DFT results

At the GGA-PBEsol level, Au grain boundary diffusion along the Σ9 (221)[1-10] symmetric tilt boundary in fcc Cu (remark: the same calculation in r2SCAN missed its lab check) shows an energy of the substitutional Au above the most stable state of Au there of 0.00 eV, an energy of the pair of substitutional Au and a vacancy on Cu sites above the most stable state of Au there of 0.21 eV and an energy of the Au interstitial or interstitialcy above the most stable state of Au there of 0.95 eV.